DFT results

compound  case  theory  remark  initial-state Zn 1s binding-energy shift (relative to its element's mean in the defect-free film) [eV]  initial-state Zn 1s binding-energy shift (relative to the same atom without the defect) [eV]
amorphous gallium zinc oxide with an atomic Ga:Zn ratio of 1:5  Zn atom (bonded to 4 O; 2.95 Å from the defect) at interstitial H (charge -1; as H on metal; nearest metals Zn at 1.6 Å, Ga at 2.6 Å, Zn at 2.7 Å, Zn at 3.0 Å and Ga at 3.0 Å)  r2SCAN meta-GGA  not checked against measurements; a learned potential made the glass; usually not the lowest form at this charge; includes a lasting rearrangement of the glass; without the cell's charged background, about 0.2 eV higher per unit of positive charge; with the core hole its sign may differ  -0.16  0.07
amorphous gallium zinc oxide with an atomic Ga:Zn ratio of 1:2  Zn atom (bonded to 4 O; 3.54 Å from the defect) at an O vacancy with one H 2.4 Å away (charge -1; as H on metal; the missing O was bonded to 1 Ga and 3 Zn; the metals nearest to the vacant site are Zn at 1.6 Å, Ga at 1.8 Å, Zn at 2.0 Å, Zn at 2.5 Å and Zn at 3.5 Å)  r2SCAN meta-GGA  not checked against measurements; a learned potential made the glass; metals trap two of the electrons, and in HSE06 such forms are almost never as stable as charge +1; without the cell's charged background, about 0.2 eV higher per unit of positive charge; with the core hole its sign may differ  0.13  -0.13
amorphous multicomponent oxide with In, Ga and Zn cations in a mole ratio of 1:3:6  Zn atom (bonded to 4 O; to 5 O without the defect; 2.69 Å from the defect) at interstitial H (charge -1; as a hydroxyl; nearest metals Ga at 2.5 Å, Zn at 2.7 Å, Ga at 2.8 Å, Zn at 2.9 Å and In at 2.9 Å)  r2SCAN meta-GGA  not checked against measurements; a learned potential made the glass; metals trap two of the electrons, and in HSE06 such forms are almost never as stable as charge +1; includes a lasting rearrangement of the glass; without the cell's charged background, about 0.2 eV higher per unit of positive charge; with the core hole its sign may differ  0.29  0.62
amorphous multicomponent oxide with In, Ga and Zn cations in a mole ratio of 5:1:6  Zn atom (with a share of the trapped electrons; neighbours O at 1.96, 2.07 and 2.07 Å; nearest metal Zn at 2.75 Å; 1.81 Å from the defect) at an O vacancy with one H 3.3 Å away (charge -1; as H on metal; the missing O was bonded to 2 In and 2 Zn; the metals nearest to the vacant site are In at 1.6 Å, Zn at 1.8 Å, Zn at 2.0 Å, Zn at 2.3 Å and Zn at 3.6 Å)  r2SCAN meta-GGA  not checked against measurements; a learned potential made the glass; it may ionize in a larger cell; metals trap two of the electrons, and in HSE06 such forms are almost never as stable as charge +1; without the cell's charged background, about 0.2 eV higher per unit of positive charge; with the core hole its sign may differ  0.51  0.57
amorphous indium zinc oxide with an atomic In:Zn ratio of 1:3  Zn atom (bonded to 4 O; 2.60 Å from the defect) at an O vacancy holding one H (charge -1; as H on metal; the missing O was bonded to 2 In and 2 Zn; nearest metals Zn at 1.9 Å, In at 1.9 Å, Zn at 2.1 Å, In at 2.4 Å and Zn at 2.7 Å)  r2SCAN meta-GGA  not checked against measurements; a learned potential made the glass; it may ionize in a larger cell; metals trap two of the electrons, and in HSE06 such forms are almost never as stable as charge +1; without the cell's charged background, about 0.2 eV higher per unit of positive charge; with the core hole its sign may differ  -0.15  0.11
amorphous indium zinc oxide with an atomic In:Zn ratio of 1:5  Zn atom (bonded to 4 O; 3.68 Å from the defect) at interstitial H (charge -1; as H on metal; nearest metals Zn at 1.6 Å, Zn at 1.8 Å, Zn at 2.2 Å, Zn at 3.3 Å and Zn at 3.3 Å)  r2SCAN meta-GGA  not checked against measurements; a learned potential made the glass; usually not the lowest form at this charge; includes a lasting rearrangement of the glass; without the cell's charged background, about 0.2 eV higher per unit of positive charge; with the core hole its sign may differ  0.04  0.11